1. Li2PBiO6 (R3): AM05 conduction-band effective mass 0.54 m_e
2. cubic AlSb: LDA conduction-band effective mass 0.31 m_e; vs lab value: electron mass 0.3 m_e (optical)